silver metasilicate (Ag2SiO3) (space group Pmmn) by SevenNet-0 (machine-learned potential) → incompressibility 92 GPa
La2O6VZn (space group R-3), (11-20) facet, 5.6-Å-thick slab by GGA-PBEsol → specific surface energy 0.82 J/m2
Ru2ZnAl3 (space group P4/mmm), (110) surface, 8.8 Å film by r²SCAN → ⟨d_NN⟩ 2.532 Å, separation of the film's two opposite outermost atomic planes 7.272 Å, smallest interatomic separation 2.436 Å
HfMoO4 (space group I41/amd), chromium substitutional on molybdenum (Cr_{Mo}), site fraction 1/4 by SOGGA (remark: doubtful: the run may have ended in a false, metastable or unconverged electronic or spin state) → net spin magnetization integrated over the cell 6 Bohr magnetons, highest spin moment of any atom 1.704 Bohr magnetons
BaCoSi (space group P4/nmm) by GGA-PBEsol → formation energy from the elements -0.49 eV atom⁻¹
Au3Ca2Sr (space group P4/mmm), (101) facet, 3.4-Å-thick slab by HSE (remark: doubtful: it includes the strain energy of another functional's geometry) → specific surface energy 0.76 J/m2
AlBiO3 (space group Pnma), (100) facet, 10.8-Å-thick slab by GGA-PBEsol → specific surface energy 1.14 J/m2
Ga3InSSe3 (space group Pm), two-dimensional crystal, 2-layer by rev-vdW-DF2 (remark: doubtful) → direction-averaged hole mass m_h (harmonic mean) 2.225 m_0
In2NP (space group Pmm2), S substituting for N (site 2 of 2), 1 in 6 by r²SCAN → a-axis length 3.930 Å, unit-cell parameter b 11.78 Å, c 5.477 Å, average bond length at the dopant site (4 nearest neighbors) 2.600 Å, relative change in volume per atom 5.258 %
LaMnNSi (space group P4/nmm), neutral boron interstitial (B_{i}), calculated in a cell of 32 atoms by r²SCAN → electronic DOS in a window of about ±0.4 eV centered on the Fermi energy 0.382 states/eV per atom, spin polarization P close to the Fermi level -23.14 %, net spin magnetization integrated over the cell 15.19 Bohr magnetons, highest spin moment of any atom 2.369 Bohr magnetons
As3Ga7N2P2 (space group P1), carbon substitutional on nitrogen (C_{N}) (site 2 of 2), site fraction 1/4 by r2SCAN+D3(BJ)-ATM (remark: doubtful) → ΔE_sub 1.81 eV
BPSe4 (space group I-4), neutral hydrogen interstitial (H_{i}), calculated in a cell of 30 atoms by HSE → computed energy of the lowest unoccupied state relative to the highest occupied state 0.929 eV, net spin magnetization integrated over the cell 1 Bohr magnetons, highest spin moment of any atom 0.222 Bohr magnetons
Hf5S6Se2Te2 (space group Cm), lutetium substitutional on hafnium (Lu_{Hf}) (next to 4 S, 1 Se and 1 Te), site fraction 1/10 by rev-vdW-DF2 (remark: doubtful: it includes the strain energy of another functional's geometry) → ΔE_sub -0.53 eV
In3Ru (space group P42/mnm), (100) facet, 10.5-Å-thick slab by HSE12s (remark: doubtful: the run may have ended in a false, metastable or unconverged electronic or spin state) → WF 4.02 eV
Ag3Au3In2 (space group Pmmm) by OFR2 → electronic DOS in a window of about ±0.4 eV centered on the Fermi energy 0.285 states/eV per atom
Al3CoRu2 (space group Fmmm) by r²SCAN (remark: doubtful) → electronic DOS in a window of about ±0.4 eV centered on the Fermi energy 0.583 states/eV per atom
Zr2TiSn2Se10 (space group P3m1), neutral Se vacancy (site 7 of 10), 45-atom cell, from the pure elements by r2SCAN+D3(BJ) → defect formation enthalpy ΔH_f 1.55 eV
NbS (space group P3m1), Na substituting for Nb, 1 in 18 by r²SCAN → a-axis length 3.312 Å, c 3.322 Å, average bond length at the dopant site (6 nearest neighbors) 2.576 Å, relative change in volume per atom 0.983 %
Cu2La2O5 (space group Pbam), (010) facet, 5.2-Å-thick slab by r2SCAN+D3(BJ) (remark: doubtful) → WF 4.10 eV
BiGaGe2 (space group I-42d), (110) facet, 8.5-Å-thick slab by TM (remark: doubtful: it includes the strain energy of another functional's geometry) → specific surface energy 0.70 J/m2
delafossite CoO2Pt, manganese substitutional on cobalt (Mn_{Co}), site fraction 1/7 by r²SCAN → electronic DOS in a window of about ±0.4 eV centered on the Fermi energy 0.264 states/eV per atom, spin polarization P close to the Fermi level 32.89 %, net spin magnetization integrated over the cell 3.875 Bohr magnetons
AsP5 (space group Cm), two-dimensional crystal, 1-layer-thick film by sX-LDA (remark: doubtful) → CBM depth below vacuum 4.17 eV
Ca4In2O (space group I41/amd), magnesium substitutional on calcium (Mg_{Ca}) (13-fold site), site fraction 1/16 by r2SCAN+rVV10 → electronic DOS in a window of about ±0.4 eV centered on the Fermi energy 0.272 states/eV per atom
Mn2Ni9Pt (space group Cmmm), neutral vacant nickel site (Va_{Ni}) (site 3 of 4), calculated in a cell of 24 atoms by GGA-PBEsol → electronic DOS in a window of about ±0.4 eV centered on the Fermi energy 1.356 states/eV per atom, spin polarization P close to the Fermi level -12.75 %, net spin magnetization integrated over the cell 22.74 Bohr magnetons, highest spin moment of any atom 3.228 Bohr magnetons
Al2Cu3Hf2Ni (space group P3m1) by GGA-PBEsol → incompressibility 152 GPa
CoFe4Ni11 (space group C2/m) by GGA-PBEsol → electronic DOS in a window of about ±0.4 eV centered on the Fermi energy 0.835 states/eV per atom, spin polarization P close to the Fermi level -56.57 %, highest spin moment of any atom 2.860 Bohr magnetons
Au4Ca5Pd, film, in (110) orientation,, film thickness ~8 Å by HSE → computed bandgap energy 0.00 eV
ScSn2Zr3 (space group P-4m2) by HSE → electronic DOS in a window of about ±0.4 eV centered on the Fermi energy 0.649 states/eV per atom
Cd3Hg2S4Se (space group I-4m2), (100) facet, 6.3-Å-thick slab by DFT-LDA → IP 5.57 eV
PdPtSi (space group Cm), neutral vacant platinum site (Va_{Pt}) (4-fold site), calculated in a cell of 27 atoms by GGA-PBEsol → electronic DOS in a window of about ±0.4 eV centered on the Fermi energy 0.216 states/eV per atom
Co2Ti3 (space group P4/mmm) by GGA-PBEsol → spin polarization P close to the Fermi level 9.48 %, highest spin moment of any atom 0.861 Bohr magnetons
Pt2SSe7Sn2 (space group P1), neutral selenium antisite on the platinum site (Se_{Pt}) (next to 6 Se), calculated in a cell of 36 atoms by HSE12s → computed maximum bandgap in the neighbourhood of the Fermi energy 1.085 eV, computed energy of the lowest unoccupied state relative to the highest occupied state 1.085 eV